We ran r2SCAN+rVV10 on the polar Pca2₁ phase of HfO2 with 3.12 cat.% Ba and compensating vacancies on 1.56% of O sites ((111) film at +1% biaxial strain, one quasi-random Hf31BaO63 cell, uniform polarization reversal with oxygen crossing the cation planes, through Pbcm) and found that its V/N_cation at the transition state is 33.24 Å^3 and its calculated VBM–CBM gap (at the transition state) is 4.08 eV.
We ran r2SCAN+rVV10 on Ca-Ti co-doped wurtzite GaN with 25% Ca and 25% Ti on the cation sites (stress-free, one quasi-random Ga24Ca12Ti12N48 cell) and found that its average volume per cation is 25.77 Å^3, its c/a axial ratio is 1.554 and its ū (cell-averaged internal parameter) is 0.3905.
When Ti-doped polar orthorhombic ZrO2 (Pca2₁) with Ti on 3.12% of cation sites (stress-free, one quasi-random Zr31TiO64 cell, lowest unconstrained path found for polarization reversal in 32 formula units) is calculated with r2SCAN+rVV10, the V/N_cation at the transition state is 33.90 Å^3 and the calculated VBM–CBM gap (at the transition state) is 3.74 eV.
When the polar Pca2₁ phase of Hf0.5Zr0.5O2 with 6.25 cat.% Sc and compensating vacancies on 1.56% of O sites ((001) film at +3% biaxial strain, one quasi-random Hf15Zr15Sc2O63 cell, lowest unconstrained path found for polarization reversal in 32 formula units) is calculated with r2SCAN+rVV10, the V/N_cation at the transition state is 35.10 Å^3 and the calculated VBM–CBM gap (at the transition state) is 3.95 eV.
When La- and Ta-codoped o-HfO2 (Pca2₁), La at 3.12% and Ta at 3.12% of the cation sublattice (stress-free, one quasi-random Hf30LaTaO64 cell) is calculated with r2SCAN+rVV10, the average volume per cation is 33.43 Å^3 and the mean polar shift of the anions from ideal fluorite positions is 0.285 angstrom.
When polar orthorhombic (Pca21) HfO2 with Ti on 9.38% of the cation sites (stress-free, one quasi-random Hf29Ti3O64 cell, uniform polarization reversal with the polar and spacer layers swapping roles) is calculated with r2SCAN+rVV10, the V/N_cation at the transition state is 34.64 Å^3 and the calculated VBM–CBM gap (at the transition state) is 3.84 eV.
We ran r2SCAN+rVV10 on Dy-doped wurtzite AlN with Dy on 4.17% of cation sites (stress-free, one quasi-random Al46Dy2N48 cell) and found that its average volume per cation is 21.27 Å^3, its c/a axial ratio is 1.598 and its ū (cell-averaged internal parameter) is 0.3824.
We ran r2SCAN+rVV10 on antipolar orthorhombic (Pbca) ZrO2 doped with 3.12 cat.% Pb, charge-compensated by oxygen vacancies on 1.56% of the O sites (stress-free, one quasi-random Zr31PbO63 cell) and found that its average volume per cation is 33.84 Å^3.
We ran r2SCAN+rVV10 on wurtzite GaN with Y on 8.33% of the cation sites (stress-free, one quasi-random Ga44Y4N48 cell) and found that its average volume per cation is 23.56 Å^3, its c/a axial ratio is 1.612 and its ū (cell-averaged internal parameter) is 0.3794.
We ran r2SCAN+rVV10 on polar orthorhombic (Pca21) HfO2 with 25% Zr on the cation sites, the dopants filling adjacent cation planes in turn, normal to the a axis (stress-free, Hf24Zr8O64 cell) and found that its average volume per cation is 33.29 Å^3 and its mean polar shift of the anions from ideal fluorite positions is 0.287 angstrom.
We ran r2SCAN+rVV10 on Si-substituted Pbca ZrO2 (antipolar orthorhombic), Si/(all cations) = 6.25% (clamped to the polar phase's (111) plane at -2% biaxial strain, in its own lowest orientation, one quasi-random Zr30Si2O64 cell) and found that its average volume per cation is 32.97 Å^3 and its σin-plane, mean (+ tensile, − compressive) is -4.8 GPa.
When AlN, layered hexagonal, buckling suppressed by constraint, In dopant on 16.7% of cation sites (clamped to the wurtzite phase's (0001) plane at 0% biaxial strain, one quasi-random Al40In8N48 cell) is calculated with r2SCAN+rVV10, the average volume per cation is 20.30 Å^3, the c/a axial ratio is 1.469 and the σin-plane, mean (+ tensile, − compressive) is -29.6 GPa.
We ran r2SCAN+rVV10 on (La, Nb):HfO2, antipolar orthorhombic Pbca, La/(all cations) = 3.12%, Nb/(all cations) = 3.12% (stress-free, one quasi-random Hf30LaNbO64 cell) and found that its average volume per cation is 33.18 Å^3.
When polar orthorhombic (Pca21) ZrO2 with Ge on 6.25% of the cation sites (clamped to the polar phase's (001) plane at -1% biaxial strain, in its own lowest orientation, one quasi-random Zr30Ge2O64 cell) is calculated with r2SCAN+rVV10, the average volume per cation is 33.37 Å^3 and the σin-plane, mean (+ tensile, − compressive) is -4.1 GPa.
We ran r2SCAN+rVV10 on wurtzite AlN with Sr on 25% of the cation sites and Ti on 25% of the cation sites (stress-free, one quasi-random Al24Sr12Ti12N48 cell) and found that its average volume per cation is 25.78 Å^3, its c/a axial ratio is 1.551 and its ū (cell-averaged internal parameter) is 0.3917.
We ran r2SCAN+rVV10 on Hf0.5Zr0.5O2:Sr (3.12 cat%) in the monoclinic P21/c phase with compensating V_O on 1.56% of sites (clamped to the polar phase's (001) plane at +3% biaxial strain, in its own lowest orientation, one quasi-random Zr16Hf15SrO63 cell) and found that its average volume per cation is 35.49 Å^3 and its σin-plane, mean (+ tensile, − compressive) is 3.5 GPa.
We ran r2SCAN+rVV10 on the polar Pca2₁ phase of HfO2 with 6.25 cat.% Al and compensating vacancies on 1.56% of O sites ((111) film at -1% biaxial strain, one quasi-random Hf30Al2O63 cell, uniform polarization reversal through the tetragonal structure) (remark: the tetragonal structure is distorted) and found that its V/N_cation at the transition state is 33.21 Å^3 and its calculated VBM–CBM gap (at the transition state) is 4.34 eV.
When polar orthorhombic (Pca21) Hf0.5Zr0.5O2 with Y on 6.25% of the cation sites and compensating vacancies on 1.56% of the O sites ((111) film at +3% biaxial strain, one quasi-random Hf15Zr15Y2O63 cell, uniform polarization reversal through the tetragonal structure) is calculated with r2SCAN+rVV10 (remark: the tetragonal structure is distorted), the V/N_cation at the transition state is 34.64 Å^3 and the calculated VBM–CBM gap (at the transition state) is 4.05 eV.
When GaN, layered hexagonal, buckling suppressed by constraint, Lu dopant on 16.7% of cation sites (clamped to the wurtzite phase's (0001) plane at +3% biaxial strain, one quasi-random Ga40Lu8N48 cell) is calculated with r2SCAN+rVV10, the average volume per cation is 23.36 Å^3, the c/a axial ratio is 1.418 and the σin-plane, mean (+ tensile, − compressive) is -4.7 GPa.
When polar orthorhombic (Pca21) Hf0.5Zr0.5O2 with La on 6.25% of the cation sites and compensating vacancies on 1.56% of the O sites ((111) film at -2% biaxial strain, one quasi-random Hf15Zr15La2O63 cell, lowest unconstrained path found for polarization reversal in 32 formula units) is calculated with r2SCAN+rVV10, the V/N_cation at the transition state is 33.14 Å^3 and the calculated VBM–CBM gap (at the transition state) is 4.19 eV.
We ran r2SCAN+rVV10 on ZrO2:Ba (3.12 cat%) in the monoclinic P21/c phase with compensating V_O on 1.56% of sites (clamped to the polar phase's (111) plane at +1% biaxial strain, in its own lowest orientation, one quasi-random Zr31BaO63 cell) and found that its average volume per cation is 33.81 Å^3 and its σin-plane, mean (+ tensile, − compressive) is -4.5 GPa.
We ran r2SCAN+rVV10 on Mg-Hf co-doped wurtzite GaN with 25% Mg and 25% Hf on the cation sites (stress-free, one quasi-random Ga24Mg12Hf12N48 cell, uniform polarization reversal through the layered hexagonal structure) and found that its V/N_cation at the transition state is 23.95 Å^3, its ratio of lattice constants c/a at the transition state is 1.293 and its calculated VBM–CBM gap (at the transition state) is 1.90 eV.
We ran r2SCAN+rVV10 on polar orthorhombic (Pca21) Hf0.5Zr0.5O2 with La on 6.25% of the cation sites, Al on 6.25% of the cation sites and compensating vacancies on 3.12% of the O sites (stress-free, one quasi-random Hf14Zr14La2Al2O62 cell) (remark: the polar phase is strongly distorted) and found that its average volume per cation is 33.94 Å^3 and its mean polar shift of the anions from ideal fluorite positions is 0.179 angstrom.
We ran r2SCAN+rVV10 on wurtzite AlN with O on 6.25% of the anion sites and compensating vacancies on 2.08% of the cation sites (stress-free, Al47N45O3 cell, uniform polarization reversal through the layered hexagonal structure) and found that its V/N_cation at the transition state is 19.55 Å^3, its ratio of lattice constants c/a at the transition state is 1.304 and its calculated VBM–CBM gap (at the transition state) is 3.95 eV.
When ZrO2:Gd (6.25 cat%) in the monoclinic P21/c phase with compensating V_O on 1.56% of sites (clamped to the polar phase's (001) plane at -3% biaxial strain, in its own lowest orientation, one quasi-random Zr30Gd2O63 cell) is calculated with r2SCAN+rVV10 (remark: the monoclinic phase is strongly distorted), the average volume per cation is 34.27 Å^3 and the σin-plane, mean (+ tensile, − compressive) is -12.5 GPa.
When sphalerite-type AlN with Yb occupying 16.7% of the cation sublattice (stress-free, one quasi-random Al40Yb8N48 cell) is calculated with r2SCAN+rVV10, the average volume per cation is 22.66 Å^3.
We ran r2SCAN+rVV10 on Al0.75Sc0.25N, layered hexagonal, buckling suppressed by constraint, cation-site dopants Ca (2.08%) and Hf (2.08%) (stress-free, one quasi-random Al34Sc12HfCaN48 cell) and found that its average volume per cation is 21.66 Å^3 and its c/a axial ratio is 1.254.
When zinc blende AlN with Mg on 4.17% of the cation sites and Zr on 4.17% of the cation sites (stress-free, one quasi-random Al44Mg2Zr2N48 cell) is calculated with r2SCAN+rVV10, the average volume per cation is 21.36 Å^3.
We ran r2SCAN+rVV10 on ZrO2, tetragonal, S.G. P42/nmc, cation sites 3.12% Sr and 6.25% Ta (stress-free, one quasi-random Zr29Ta2SrO64 cell) and found that its average volume per cation is 33.80 Å^3.
When zinc blende Al0.75Sc0.25N with Mg on 12.5% of the cation sites and compensating vacancies on 4.17% of the N sites (stress-free, one quasi-random Al30Sc12Mg6N46 cell) is calculated with r2SCAN+rVV10, the average volume per cation is 23.47 Å^3.
We ran r2SCAN+rVV10 on layered hexagonal (held flat) GaN with Sc on 41.7% of the cation sites (clamped to the wurtzite phase's (0001) plane at -2% biaxial strain, one quasi-random Ga28Sc20N48 cell) and found that its average volume per cation is 22.86 Å^3, its c/a axial ratio is 1.515 and its σin-plane, mean (+ tensile, − compressive) is -31.2 GPa.
When Pca21-phase ZrO2 with Ta on 12.5% and vacancies on 3.12% of the cation sites, the vacancies compensating the dopant charge (stress-free, one quasi-random Zr27Ta4O64 cell, uniform polarization reversal with the polar and spacer layers swapping roles) is calculated with r2SCAN+rVV10, the V/N_cation at the transition state is 33.58 Å^3 and the calculated VBM–CBM gap (at the transition state) is 4.06 eV.